r2SCAN+rVV10 run on clean Co(0001), surface Co atom (bonded to H and 9 Co, and to B of the adsorbate; level with the adsorbate-free surface's top heavy atom; one of 2 alike) beside reacted B2H6 (split into B2H5 (on Co) and H (on Co)), coverage 1.19 per nm² (remark: other products may be lower) finished: d(Co–H) = 1.70 Å, min. Co-Co bond distance = 2.40 Å, largest bonded Co–Co distance = 2.52 Å, Co–B(ads) bond length = 2.10 Å